* cleavage of the MoF4–H bond in gas-phase MoHF4: B2GP-PLYP-D3(BJ)//ωB97X-D3(BJ) (remark: not checked against measurements) bond dissociation energy at 0 K 1.70 eV
* cleavage of the PBr–F bond in gas-phase PFBr: PBE0-D3(BJ)//ωB97X-D3(BJ) (remark: not checked against measurements) bond dissociation energy at 0 K 4.70 eV
* reaction Ir(C2H4)(g) → Ir(g) + C2H4(g): CCSD(T)//ωB97X-D3(BJ) (remark: not checked against measurements; includes a large, rough spin-orbit shift) bond dissociation energy at 0 K 2.03 eV
* cleavage of the BH–PH3 bond in gas-phase BH(PH3): r2SCAN-D4//ωB97X-D3(BJ) (remark: not checked against measurements) bond dissociation energy at 0 K 1.60 eV
* the gas-phase dissociation Hf(OtBu)3 → Hf(OtBu)2 + OtBu: ωB97M-V//ωB97X-D3(BJ) (remark: not checked against measurements) bond dissociation energy at 0 K 4.88 eV
* gas-phase dissociation SiCl2(NMe2)2 → SiCl(NMe2)2 + Cl: ωB97M-V//ωB97X-D3(BJ) (remark: not checked against measurements) bond dissociation energy at 0 K 5.03 eV
* the gas-phase dissociation AlH2(iPr) → AlH(iPr) + H: B2GP-PLYP-D3(BJ)//ωB97X-D3(BJ) (remark: not checked against measurements) bond dissociation energy at 0 K 3.48 eV
* gas-phase dissociation Si(NMe2)(OMe)3 → Si(NMe2)(OMe)2 + OCH3: PBE0-D3(BJ)//ωB97X-D3(BJ) (remark: not checked against measurements) bond dissociation energy at 0 K 4.95 eV
* the gas-phase dissociation EtSH → C2H5 + SH, parent molecule: ethanethiol: CCSD(T)//ωB97X-D3(BJ) (remark: not checked against measurements) bond dissociation energy at 0 K 3.10 eV
* the gas-phase dissociation Sn(CH2Ph)Cl3 → SnCl3 + CH2Ph: B2GP-PLYP-D3(BJ)//ωB97X-D3(BJ) (remark: not checked against measurements; spin-contaminated) bond dissociation energy at 0 K 2.59 eV
* cleavage of the TaCl–H bond in gas-phase TaHCl: ωB97M-V//ωB97X-D3(BJ) (remark: not checked against measurements; includes a large, rough spin-orbit shift; a ground state's spin is unsure) bond dissociation energy at 0 K 2.77 eV
* the gas-phase dissociation SiOI → SiI + O: PBE0-D3(BJ)//ωB97X-D3(BJ) (remark: not checked against measurements) bond dissociation energy at 0 K 5.51 eV
* cleavage of the CH2Cl–F bond in gas-phase CH2FCl: PBE0-D3(BJ)//ωB97X-D3(BJ) (remark: not checked against measurements) bond dissociation energy at 0 K 4.56 eV
* the gas-phase dissociation ReCl5 → ReCl4 + Cl: PBE0-D3(BJ)//ωB97X-D3(BJ) (remark: not checked against measurements) bond dissociation energy at 0 K 2.71 eV
* splitting of CdBr(g) into atomic cadmium and atomic bromine: CCSD(T)//ωB97X-D3(BJ) (remark: not checked against measurements) bond dissociation energy at 0 K 1.37 eV
* the gas-phase dissociation PCl2(OEt) → PCl2 + OEt: ωB97M-V//ωB97X-D3(BJ) (remark: not checked against measurements; a structure keeps a stray imaginary mode) bond dissociation energy at 0 K 3.74 eV